Calculated properties

formula; system; functional; remark; harmonic vibrational frequency (intensity-weighted average) [cm⁻¹]; ν_anh (Morse estimate) [cm⁻¹]; harmonic wavenumber after deuteration (H → D) [cm⁻¹]
α-cristobalite SiO2(101) surface with 4.9 single silanol groups per nm²; band of the Si-H stretch of SiH2 bonded to N and O (2 modes per cell) at the reacting site after the step O-SiMe3* + SiH2(NEt2)2 → O-SiH2(NEt2)* + SiMe3(NEt2) (earlier: SiMe3(NMe2) binds at O-H and loses NMe2 as HNMe2), slab model with a cell area of 1.6 nm²; r2SCAN+rVV10; "such values missed their lab check in r2SCAN+rVV10; the product may have lower forms"; 2222; 2146; 1598